Simulation summary

We ran r2SCAN meta-GGA on the 24 Zn atoms in amorphous mixed oxide of indium, gallium and zinc in the atomic proportions 5:1:3 (defect-free, quenched sample 5) (remark: not checked against measurements; a learned potential made the glass) and found that its standard deviation over atoms of the initial-state Zn 1s shift is 0.25 eV, its lowest initial-state Zn 1s binding-energy shift (relative to their mean) is -0.49 eV and its highest initial-state Zn 1s binding-energy shift (relative to their mean) is 0.47 eV. We ran r2SCAN meta-GGA on the 12 Zn atoms in amorphous oxide of Ga and Zn in the atomic ratio 5:1 (defect-free, quenched sample 6) (remark: not checked against measurements; a learned potential made the glass) and found that its standard deviation over atoms of the initial-state Zn 1s shift is 0.29 eV, its lowest initial-state Zn 1s binding-energy shift (relative to their mean) is -0.49 eV and its highest initial-state Zn 1s binding-energy shift (relative to their mean) is 0.38 eV. We ran r2SCAN meta-GGA on the 36 Zn atoms in amorphous In-Zn oxide (In:Zn = 1:1) (defect-free, quenched sample 7) (remark: not checked against measurements; a learned potential made the glass) and found that its standard deviation over atoms of the initial-state Zn 1s shift is 0.22 eV, its lowest initial-state Zn 1s binding-energy shift (relative to their mean) is -0.49 eV and its highest initial-state Zn 1s binding-energy shift (relative to their mean) is 0.34 eV.